## KNbF6 (P42/mcm)
DFT (r2SCAN) results
mass density: 3.05 g/cm^3
cohesion energy: 4.97 eV per atom

## Cs6GaSb3 (P21/m)
DFT (PBE) results
mass density: 4.36 g/cm^3
formation energy ΔE_cp relative to the most competing phases: -36 meV atom⁻¹
cohesion energy: 1.93 eV per atom

## manganese tin sulfide (Mn2SnS4) (Cmmm, No. 65)
r2SCAN+rVV10 results
mass density: 4.28 g/cm^3
formation energy ΔE_cp relative to the most competing phases: 2 meV atom⁻¹
cohesion energy: 4.09 eV per atom
measured: Mn2SnS4 (tetragonal): density 4.15 g/cm³ (calculated from X-ray cell)

## PrZn intermetallic (Cmcm, No. 63)
DFT (PBE) results
mass density: 6.60 g/cm^3
formation energy ΔE_cp relative to the most competing phases: 38 meV atom⁻¹
total DOS at the Fermi energy: 0.89 per eV per atom

## thallium indium chromium oxide (TlInCr2O8) (C2/m, No. 12)
DFT (r2SCAN) results
mass density: 4.63 g/cm^3
formation energy ΔE_cp relative to the most competing phases: -46 meV atom⁻¹
cohesion energy: 4.60 eV per atom

## scandium aluminum oxide (ScAlO3) (R-3, No. 148)
DFT (PBE) results
mass density: 3.87 g/cm^3
formation energy ΔE_cp relative to the most competing phases: 63 meV atom⁻¹
cohesion energy: 6.58 eV per atom
measured: ScAlO3 (perovskite, Pnma): density 4.28 g/cm³

## cesium chromium zirconium nitride (Cs2CrZrN4) (I-4, No. 82)
DFT (PBE) results
mass density: 4.67 g/cm^3
formation energy ΔE_cp relative to the most competing phases: 32 meV atom⁻¹
cohesion energy: 4.77 eV per atom

## CaEu2F6 (P-62m)
DFT (r2SCAN) results
mass density: 6.21 g/cm^3
formation energy ΔE_cp relative to the most competing phases: 18 meV atom⁻¹
cohesion energy: 5.43 eV per atom